- TiO2 (101) (I4_1/amd)/monoclinic HfSe3 (001) heterostructure: r2SCAN+rVV10 with HSE06 band edges hole barrier from TiO2 into HfSe3 -2.60 eV, electron barrier from HfSe3 into TiO2 0.16 eV
- tetragonal ZnGa2S4 (100)/monoclinic ZrS3 (001) heterostructure: r2SCAN+rVV10 with HSE06 band edges hole barrier from ZnGa2S4 into ZrS3 -1.14 eV, electron barrier from ZrS3 into ZnGa2S4 0.47 eV
- cubic InP (100)/tetragonal CdGeAs2 (100) heterostructure, fit 3: r2SCAN+rVV10 with HSE06 band edges (remark: not checked against measurements) hole barrier from InP into CdGeAs2 -0.52 eV, electron barrier from CdGeAs2 into InP 0.41 eV
- F-43m ZnTe(110) on I-42d CuInSe2(110): r2SCAN+rVV10 with HSE06 band edges hole barrier from ZnTe into CuInSe2 0.07 eV
- R-3c CaCO3(21-34) on Pm-3m LaAlO3(110): r2SCAN+rVV10 with HSE06 band edges hole barrier from CaCO3 into LaAlO3 -0.41 eV, electron barrier from LaAlO3 into CaCO3 1.86 eV
- tetragonal AgAlS2 (110)/tetragonal ZnSiAs2 (110) heterostructure, fit 2: r2SCAN+rVV10 with HSE06 band edges (remark: this method missed its lab check) hole barrier from AgAlS2 into ZnSiAs2 -1.37 eV, electron barrier from ZnSiAs2 into AgAlS2 0.13 eV
- tetragonal CuInSe2 (110)/cubic Ge (110) heterostructure: r2SCAN+rVV10 with HSE06 band edges hole barrier from CuInSe2 into Ge -0.81 eV, electron barrier from Ge into CuInSe2 -0.74 eV; vs experiment: the interface of Ge with CuInSe2: valence band offset 0.48 eV (Ge's edge is the higher, amorphous Ge on fractured CuInSe2, photoemission), conduction band offset 0.25 eV (Ge's edge is the higher, amorphous Ge on fractured CuInSe2, staggered gaps, photoemission)
- orthorhombic antiperovskite Sr3SiO (010)/α-CdP2 (010) heterostructure: r2SCAN+rVV10 with HSE06 band edges hole barrier from Sr3SiO into CdP2 0.69 eV, electron barrier from CdP2 into Sr3SiO -0.74 eV